Within rev-vdW-DF2//r2SCAN+rVV10, MeOH adsorbed on a free monolayer of h-BN (molecular adsorption, coverage 0.74 nm⁻²) (remark: not checked against measurements) is found to have an adsorption energy (negative if bound) of -0.20 eV.
Within LDA on r2SCAN+rVV10 geometries, substitutional Al on the Hf site at the 90° head-to-tail (011) domain wall of orthorhombic Pca2_1 HfO₂ (twin with axes permuted to (a,c,b), O remaining in its tetrahedral cation cage as the wall advances, one defect of charge -1 per 74 Å² of wall, located at (0, 0, 0) in the nonpolar parent cell) (remark: not checked against measurements; the periodic cell distorts the wall's potential step; the wall slides freely from some places; uncorrected for its images' field, which can attract the wall) is found to have a barrier for the wall to step through the defect (easier direction) of 0.007 eV, a barrier for the wall to step through the defect (harder direction) of 0.260 eV, a highest overall climb for the wall to pass the defect (easier direction) of 0.394 eV and a highest overall climb for the wall to pass the defect (harder direction) of 0.433 eV.
Within r2SCAN on r2SCAN+rVV10 geometries, a C atom (in C4H10AlO; bonded to H, O and 2 C) of reacted AlMe2(OiPr) (split into C4H10AlO (on W) and CH3 (on W)) on bare W(110) (coverage 0.88 per nm²) (remark: other products may be lower) is found to have a Bader charge of C (ground state) of 0.50 e, a Bader charge of C (with the core hole, counting its charge) of -0.59 e and an adsorbate's gain of Bader electrons with the core hole (which overstates the charge transfer) of 0.55.
a bilayer of GaSe-type In2SSe (Se-In-In-S from the bottom) on InSe in AbbA CaaC stacking (stacking order: bottom → top, anions: uppercase, in-plane lattices: strained to match) was studied in DFT-LDA (remark: not checked against measurements), where its energy relative to AbbA BccB stacking equals -0.51 meV per unit cell, its interlayer spacing between the facing atomic planes equals 2.889 Å, its electrostatic potential step (vacuum above minus below) equals -183.9 mV, its interlayer shear mode of rigid layers equals 14.3 cm-1 and its interlayer breathing mode of rigid layers equals 25.4 cm-1.
the reaction N2H4* → 2 NH2* on Mo(110) precovered with 1.7 (Cp) per nm² (1.75 nm² cell) was studied in harmonic transition-state theory on rev-vdW-DF2 (remark: this method missed its lab check on clean surfaces' barriers; any barrier to entering the layer is left out), where its log10 of the reaction probability per collision from the gas (300 °C, if the layer doesn't block it) equals 0.0.
Within RPBE//rev-vdW-DF2, the reaction CH3C(CH2)NC* → CH3C(CH)NC* + H* on Ni/Si-terminated NiSi(111) (remark: the surface itself rearranges; the barrier may be far too high, as the path may not begin at the reactant's lowest pose) is found to have an activation barrier from the adsorbed reactant of 1.50 eV.
[010](001) slip in gallium oxide (C2/m) (slip between neighbouring atomic layers 0.72 Å apart, cell setting with b < c < a) was studied in r²SCAN (remark: not checked against measurements), where its unstable stacking fault energy (relaxed only along the normal) equals 606 mJ/m², its fraction of the slip at the energy's maximum (relaxed only along the normal) equals 0.5 and its greatest restoring stress (relaxed only along the normal) equals 7.76 GPa.
Within rev-vdW-DF2, Sc substituting for one Si atom in the outermost atomic layer of Si-terminated CoSi₂(111) is found to have a height of Sc above the clean surface's top atoms of 0.43 Å, a displacement of Sc from the lattice site of 0.43 Å, a distance from Sc to the nearest Co of 2.50 Å, a distance from Sc to the nearest Si of 2.86 Å, a Bader charge of Sc of 1.33 e and a largest displacement of a host atom of 0.05 Å.
Tin substituting for silicon in beta-silicon nitride (net magnetization 0 μB (q = 0), 1 μB (q = -1)) was studied in DD-r2SCAN (remark: one charge is never the lowest (negative U); such values missed their lab check), where its vertical photoionization energy (electron release from charge -1) equals 2.93 eV and its vertical emission energy if radiative (hole capture at charge -1) equals 4.02 eV.
An O atom (bonded to 2 In, 1 Ga and 1 Zn; 3.90 Å from the defect) at an O vacancy holding one H (charge -1; as H on metal; the missing O was bonded to 3 In and 1 Zn; nearest metals In at 1.7 Å, Zn at 2.1 Å, In at 2.5 Å, In at 2.6 Å and In at 3.4 Å) in amorphous InGaZnO_x (In/Ga/Zn molar ratio 5/1/3) was studied in LAK on r2SCAN geometries (remark: such values missed their lab check; a learned potential made the glass; it may ionize in a larger cell; metals trap two of the electrons, and in HSE06 such forms are almost never as stable as charge +1), where its quadrupole coupling C_Q of ¹⁷O equals -2.98 MHz.
Within optB88-vdW//rev-vdW-DF2, the decomposition of surface-bound CH₃NC(CH₂)NCH₂ to surface-bound CH₃NC(CH₂)N and CH₂ on silicon-terminated NiSi₂(111) (remark: not checked against measurements) is found to have a reaction energy (each species adsorbed separately) of 0.11 eV.
Within r2SCAN+rVV10, Se on S's site in free-standing monolayer 1T-HfS2 (remark: not checked against measurements) is found to have a formation energy when neutral (from solid Se and α-S) of 0.41 eV.
Ga on Mo's site in 2H-MoS2 (P63/mmc) was studied in HSE (remark: a lower state may be missing; not checked against measurements), where its lowest stable charge equals -2 e.
An In atom (with a share of the trapped electrons; neighbours O at 2.14, 2.17 and 2.18 Å; nearest metal In at 3.07 Å; 1.49 Å from the defect) at an O vacancy (charge 0; the missing O was bonded to 4 In; nearest metals In at 1.5 Å, In at 2.1 Å, In at 2.2 Å, In at 2.6 Å and Zn at 3.7 Å) in amorphous In-Ga-Zn oxide (In:Ga:Zn = 5:1:6) was studied in HSE06 on r2SCAN geometries (remark: such values missed their lab check, which had only other elements; a learned potential made the glass; the sign means little, as η is near 1), where its quadrupole coupling C_Q of ¹¹⁵In equals -348 MHz and its field-gradient asymmetry η equals 0.89.
Within LC-ωPBE-D3(BJ)/SMD//B3LYP-D4, the aqueous oxidation of the Ge-H bond of GeH(GeH3)2-H (a cluster model of germanium) by H2O2 with HF (1 mol dm⁻³ preassociated etchant, 3 further water molecules treated explicitly, oxidation in one elementary step) (remark: this method missed its lab check) is found to have a Gibbs energy of the reactant complex relative to the separated reactants (25 °C) of 18.9 kJ/mol, a Gibbs energy of the transition state relative to the separated reactants (Ge-O forms, H-O forms, Ge-H breaks, O-O breaks and H transfer, 25 °C) of 164.0 kJ/mol and a Gibbs energy of the product complex relative to the separated reactants (25 °C) of -350.2 kJ/mol.
Within r2SCAN+rVV10 on rev-vdW-DF2 geometries, an ordered monolayer of the alkene C13H26 (Si-H* + R-CH=CH2 → Si-CH2CH2R*, R = undecyl) on H-terminated Si(111) (one H per surface Si atom) (Γ = 3.91 molecules nm⁻², 2/cell) (remark: not checked against measurements) is found to have a reaction energy per molecule (from the uncoated surface and the gas, negative if favourable) of -2.35 eV.
Within r2SCAN+rVV10, one H2 molecule in amorphous HfSiO4 (at one cell's lowest site, centred 3.12 Å from the nearest atom of the undisturbed glass, closest contact H to O 2.76 Å, at rest) (remark: a learned potential made the glass) is found to have a Bader charge of the molecule of -0.01 e, a bond length in the molecule of 0.749 Å, a largest displacement of an atom of the glass of 0.02 Å and a strain energy of the glass of 0.00 eV.
Within r2SCAN+rVV10, a freestanding ZnO thin film with (101̄0) orientation and 6 cation layers derived from the wurtzite structure (P63mc) (lateral cell dimensions optimized, as-cut areas used, no adsorbates) (remark: not checked against measurements) is found to have a surface energy (mean of both faces) of 1.3 J/m2, an energy relative to the bulk wurtzite (P63mc) phase of 223.7 meV per cation and a magnitude of the difference between its faces' vacuum levels of 0.00 eV.
amorphous InGaZnO₄ containing an F_i defect (at a site where it rests at charge -1 as a fluoride ion, with F bonded to Zn at 1.98 Å, In at 2.23 Å, Zn at 2.36 Å, Zn at 2.39 Å, Fermi level at the conduction band minimum, against ½F2) was studied in DD-PBE0 (remark: a learned potential made the glass; not checked against measurements; one site in one model; includes a lasting rearrangement of the glass), where its formation energy (charge -1) equals -3.80 eV.
Within optB88-vdW//r2SCAN+rVV10, the reaction [C2H5O]* + Hf(NEtMe)4 → NEtMe* + [C2H5O]Hf(NEtMe)3 (Hf(NEtMe)4 = tetrakis(ethylmethylamido)hafnium) at a full inhibitor layer of ethanol (bound by EtOH → C2H5O* + ½ H2; 5.7 per nm²), less one molecule per cell, on pristine Ru(0001) (1.57 nm² surface unit cell) (remark: not checked against measurements; an unconfirmed saddle; the top may be a constrained point on the way into the layer) is found to have a transition-state energy (relative to the separated reactants) of 0.71 eV and an activation barrier (from the adsorbed state) of 1.69 eV.
an isolated neutral Sc–Pd atom pair (lowest state found, E(AB) − E(A) − E(B)) was studied in scalar-relativistic PBE0 (remark: not checked against measurements), where its interaction energy (0.6 Å apart) equals 952.7 eV, its interaction energy (0.7 Å apart) equals 538.9 eV, its interaction energy (0.8 Å apart) equals 309.1 eV, its interaction energy (0.9 Å apart) equals 183.4 eV, its interaction energy (1 Å apart) equals 111.8 eV and its interaction energy (1.1 Å apart) equals 68.76 eV.
Within r2SCAN+rVV10 on rescaled r2SCAN geometries, interstitial oxygen in scandium trialuminide (Pm3̄m) (at 1 bar O₂, assuming no compound formation) (remark: not checked against measurements; beyond the dilute limit, so only a formal value) is found to have a log10 of the solubility in O atoms per host atom (100 °C) of 37.7, a log10 of the solubility in O atoms per host atom (400 °C) of 18.9 and a log10 of the solubility in O atoms per host atom (800 °C) of 10.3.
The etch step (*O)3Zr(OH) + HF(g) → (*O)3ZrF + H2O(g) (HF replacing OH; Zr in place of the reacting Si atom) on α-cristobalite SiO₂(101) at a single-silanol coverage of 4.9 groups/nm² (1.63 nm² supercell) was studied in r2SCAN+rVV10 (remark: the saddle covers only a later part of the step), where its zero-point correction to the activation barrier (from the start of the path) equals -0.02 eV and its zero-point correction to the transition-state energy (relative to the separated reactants) equals 0.13 eV.
Within ωB97M-V//r2SCAN+rVV10, the etch reaction CoCl2(s) + NMe3(g) → CoCl2(NMe3)(g) of periodic bulk crystal of CoCl₂ (R-3m) (remark: only r2SCAN+rVV10 has a lab check's verdict) is found to have an overall reaction energy per atom removed of 1.02 eV.
Within a collision-limit estimate on ωB97M(2)//PBE0-D3(BJ), the gas-phase reaction GeCl3I → GeCl3 + I (remark: not checked against measurements) is found to have a log10 of an upper bound on the high-pressure rate constant in s⁻¹ (200 °C) of -10.8, a log10 of an upper bound on the high-pressure rate constant in s⁻¹ (300 °C) of -5.9 and a log10 of an upper bound on the high-pressure rate constant in s⁻¹ (400 °C) of -2.6.
Within DFT-LDA, t-ZrO₂:Pb (P42/nmc) with 9.38% Pb on the cation sublattice and 4.69% charge-compensating V_O on the O sublattice (unstressed, disorder represented by a single Zr₂₉Pb₃O₆₁ quasirandom cell) (remark: the same calculation in r2SCAN+rVV10 missed its lab check; the tetragonal cell is distorted, and is tetragonal only on average) is found to have an energy relative to the polar Pca21 phase of -42.8 meV per formula unit.
The model's only O atom bonded to one Al, one Hf and one Ti in the amorphous HfO2 in a stack of Ti₃AlC(001)/a-HfO₂/Ti₃AlC(001) stack was studied in PBEsol on r2SCAN geometries (remark: atoms' shifts narrowly missed their lab check; one small model of the interface; the stack's own moments are left out; the shift's zero is unsure by a few tenths of an eV), where its initial-state O 1s binding-energy shift (relative to the mean line 3 to 5.5 Å from the metal in the amorphous HfO2) equals -0.24 eV.
An In atom (bonded to 5 O; to 6 O without the defect; 3.96 Å from the defect) at interstitial H (charge -1; as a hydroxyl; nearest metals Zn at 2.5 Å, Zn at 2.6 Å, In at 2.6 Å, In at 2.6 Å and In at 2.8 Å) in In-Zn-O in the amorphous phase (In:Zn at. ratio 2:1) was studied in HSE06 on r2SCAN geometries (remark: such values missed their lab check, which had only other elements; a learned potential made the glass; it may ionize in a larger cell; metals trap two of the electrons, and in HSE06 such forms are almost never as stable as charge +1; includes a lasting rearrangement of the glass), where its quadrupole coupling C_Q of ¹¹⁵In equals 70 MHz.
Within r2SCAN on HSE06 geometries, N on O's site next to a vacancy of O in rutile GeO2 (P42/mnm) (charge +2, spin 1/2, about C2v symmetry, nucleus: Ge with 4 O at 1.76 to 1.88 Å and 1 N at 1.86 Å, 1.86 Å from the atom with the most spin, mean of 2 alike) (remark: the isotropic part lacks core polarization) is found to have an isotropic ⁷³Ge hyperfine coupling a of 21.1 MHz and an axial ⁷³Ge hyperfine coupling b (A∥ = a + 2b) of 0.54 MHz.
Within PBE0-D3(BJ)//ωB97X-D3(BJ), the gas-phase dissociative electron attachment e⁻ + SnH2(OH)2 → SnH(OH)2 + H⁻ (remark: not checked against measurements) is found to have a thermochemical threshold energy at 0 K of 2.36 eV.
Within HSE, tin substituting for hafnium paired with a vacancy on the oxygen sublattice in monoclinic hafnium oxide (at the O site with 3 Hf neighbors (average distance 2.08 Å), spin moment 0 μB in the +2 charge state and 1 μB in the +1 charge state, with the +2 charge state in a metastable structure) (remark: one charge is never the lowest (negative U); from an extrapolated curve; such barriers missed their lab check, and real ones can be far lower) is found to have a classical capture barrier from the configuration-coordinate curves (electron capture at charge +2) of 0.27 eV.
Within transition-state theory on ωB97M-V//PBE0-D3(BJ), the gas-phase reaction Sc(NMe2)3 + NH3 → Sc(NH2)(NMe2)2 + HNMe2 (remark: not checked against measurements; the saddle lies below the separated products; the reactants first form a complex; the barrier from the reactants' complex may be much higher) is found to have a log10 of the rate per molecule in s⁻¹ under 100 Pa of the co-reactant (400 °C) of 6.7.